crystal; symmetry; method; remark; heat of formation [eV per atom]
In8SnPb; #12; HSE06; -; 0.0
In2SnS; #122; r2SCAN+D3(BJ); -; -0.3
CaScCu2Si2; #164; r2SCAN; -; -0.6
ordered Cs0.5Rb0.5SnF3; #38; r2SCAN; -; -2.7
RbZnAs; P-6m2; r2SCAN; -; -0.6
ZrRhPtPd; #47; r2SCAN+SOC; -; -0.9
WTaSi2; #187; LDA; -; -0.2
Rb2CN2; #12; HSE06; -; -0.5
PtMoTe4; #187; HSE06; doubtful: it includes the strain energy of another functional's geometry; -0.2
AuNiSn; #129; SCAN; doubtful: it includes the strain energy of another functional's geometry; -0.1
V2Mn3; #139; PBEsol; -; -0.2
CuSbS4; C2/c; r2SCAN+D3(BJ); -; -0.1